Computed values

Calculations on Ag$_3$MnCr$_2$Se$_6$ [C2/m, #12] with DFT (r2SCAN) yield a bulk modulus of 74 GPa.

With DFT (r2SCAN), we obtain for Zr2RuAu [P4/mmm] a unscreened plasma energy of free electrons of 4.98 eV, a least unscreened plasma energy over polarisations of 4.42 eV, a lowest plasmon of 11.82 eV, a plasmonic quality −ε1/ε2 at 633 nm of 0.15, a sunlight absorbed by an opaque piece of 41 % and a daylight through a 10 nm film of 30 %.

With r2SCAN+U+rVV10, we obtain for Na$_2$NiBr$_4$ [Cmmm, #65] an electrons per atom (filled shells, Ni 3d) of 8.3, a band centre from the valence band top (filled shells, Ni 3d) of -3.23 eV, an electrons per atom (filled shells, Br 4p) of 5.6 and a band centre from the valence band top (filled shells, Br 4p) of -1.43 eV.

With DFT (r2SCAN), we obtain for La$_3$Au$_4$Si$_2$ [C2/m, #12] a nearest neighbours (Au–Si) of 2.52 Å, a nearest neighbours (La–Au) of 3.21 Å and a nearest neighbours (La–Si) of 3.24 Å.

With DFT (r2SCAN), we obtain for Sc$_8$CoGa$_3$ [P6$_3$mc, #186] an electrons per atom (filled shells, Ga 4p) of 2.9 and a band centre from the Fermi level (filled shells, Ga 4p) of -1.90 eV.

With DFT (r2SCAN), we obtain for BaAgIn$_3$ [Cmcm, #63] a volume of 28 Å³/atom.

With DFT (r2SCAN), we obtain for Li$_3$Au$_3$Zn$_2$ [Immm, #71] a mean Bader charge (Li) of 0.86 e, a mean Bader charge (Au) of -1.01 e and a mean Bader charge (Zn) of 0.22 e.

Calculations on SrPa(BO$_3$)$_2$ [R$\bar{3}$, #148] with r2SCAN shifted to the HSE06 gap yield a refractive index at long wavelengths of 1.72, an electronic permittivity of 2.96, a refractive index at 589 nm of 1.74, a birefringence at long wavelengths of 0.063, a birefringence at 589 nm of 0.065 and a Abbe number of 52.